| Formula | Symmetry | Case | Theory | Remark | Result |
|---|---|---|---|---|---|
| RhPtCuAl | F$\bar{4}$3m, cubic | at 3 GPa | WC | - | density of states within about 0.2 eV of the Fermi energy 0.690 states/eV per atom; average v$_{F}$ 3.996 10⁵ m/s |
| PbGe$_{5}$ | P2$_{1}$, monoclinic | - | SevenNet-l3i5 (machine-learned potential) | - | atomic volume 24 A^3/atom |
| PtPdS$_{4}$ | - | two-dimensional crystal, +1.5% biaxial strain in its plane | GGA-PBE | - | conduction-band effective mass 0.39 m₀ |
| Cd$_{8}$Se$_{3}$Te$_{5}$ | Pm, monoclinic | -2.4% uniaxial strain along [010] | r²SCAN | - | longest Te bond length in the first coordination shell 2.845 Å; ⟨ε$_{⊥}$⟩ 0.816 % |
| AlNO$_{4}$ | P3$_{2}$21, trigonal | - | HSE06@PBE | - | calculated smallest direct gap 7.620 eV |
| TaAl$_{3}$ | I4/mmm, tetragonal | on the lattice of HfAl3 | GGA-PBEsol | - | density of states within about 0.2 eV of the Fermi energy 0.198 states/eV per atom; average v$_{F}$ 3.505 10⁵ m/s |
| Ga$_{3}$Al$_{2}$As$_{4}$Sb | R3m, rhombohedral | - | PBE+D3(BJ) | doubtful: it includes the strain energy of another functional's geometry | formation enthalpy -0.3 eV/atom |
| CoIrNi$_{2}$Si$_{4}$ | Pm, monoclinic | - | GFN1-xTB (tight binding) | doubtful: it relaxed to a cell whose proportions differ from the given one's by over 8% | bulk modulus K 124 GPa |
| Ta$_{2}$WCrN$_{2}$ | P4mm, tetragonal | - | GGA-PBE | - | density 14.56 g/cm3; average nearest-neighbor distance ⟨d$_{NN}$⟩ 2.145 Å; lattice constant a 3.056 Å; unit-cell edge length c 7.642 Å; Ta-site bond length averaged over the 5 nearest neighbours 2.206 Å |
| TaCu | R$\bar{3}$m, rhombohedral | - | r²SCAN | - | density of states within about 0.2 eV of the Fermi energy 0.709 states/eV per atom; average v$_{F}$ 5.762 10⁵ m/s |
| Pb$_{3}$ZnS$_{4}$ | R$\bar{3}$m, rhombohedral | at 2 GPa | PBE+D3(BJ) | - | atomic volume 23 A^3/atom |
| cubic ZrO$_{2}$ | Fm$\bar{3}$m, cubic | at 4 GPa | DFT-LDA | - | lowest optical phonon frequency at Γ (imaginary shown as negative) 284.5 cm-1 |
| TiSnSe$_{4}$ | P2/m, monoclinic | at 4 GPa | r²SCAN+rVV10 | - | density of states within about 0.2 eV of the Fermi energy 0.227 states/eV per atom |
| ScY | R-3m | - | r²SCAN | - | density of states within about 0.2 eV of the Fermi energy 1.673 states/eV per atom; average v$_{F}$ 2.752 10⁵ m/s |
| GaSb | - | - | GGA-PBE | - | atomic volume 30 A^3/atom |
| V$_{2}$GeO$_{4}$F$_{2}$ | Pnma, orthorhombic | +2% biaxial strain in the (100) plane | HSE | - | net spin moment 0.4 μ_B/atom |